{"formula": "A15 Mo3Al", "sg": "Pm-3n", "xc": "AM05", "density of states within about 0.2 eV of the Fermi energy [states/eV per atom]": 0.446}
{"formula": "MgNi2Cu3", "sg": "P6/mmm", "xc": "AM05", "density of states within about 0.2 eV of the Fermi energy [states/eV per atom]": 0.508}
{"formula": "MoSi2C3", "sg": "Imm2", "xc": "r²SCAN", "density of states within about 0.2 eV of the Fermi energy [states/eV per atom]": 0.350}
{"formula": "niobium subnitride", "sg": "P4_2/mnm", "xc": "WC", "density of states within about 0.2 eV of the Fermi energy [states/eV per atom]": 0.685}